First-principles data

Within r2SCAN, CeRh2P2 (cerium rhodium phosphide) [P4/nmm, No. 129] is found to have a bulk modulus K of 162 GPa.
Ca2Pt3AgAl4 [P-4m2] was studied in r2SCAN, where its bulk modulus K equals 103 GPa.
Within r²SCAN+rVV10, AgSn2TeSe3 [R-3m, No. 166] is found to have a bulk modulus K of 52 GPa.
Within r²SCAN+rVV10, C10H6CuN4NiS4 [P42/mmc, No. 131] is found to have a bulk modulus K of 28 GPa.
the Zr-Sn compound Zr7Sn [Fm-3m, No. 225] was studied in r2SCAN, where its bulk modulus K equals 97 GPa.
Ba2Ga3Sn [Fmmm] was studied in r2SCAN, where its bulk modulus K equals 42 GPa.
the Ba-Mg-In compound Ba2MgIn6 [P-3m1, No. 164] was studied in r2SCAN, where its bulk modulus K equals 38 GPa.
Within r²SCAN+U, Na2FeIrO6 (sodium iron iridium oxide) [Cm, No. 8] is found to have a bulk modulus K of 135 GPa.